{"formula": "O(ads) on Mo(321) predosed with O to 13.2 atoms per nm²", "case": "slab cell with a surface area of 1.67 nm²", "xc": "rev-vdW-DF2", "remark": "the layer rearranges into a lower form than its reference", "nearest-neighbour O_ads–Mo_surf distance [Å]": 1.98}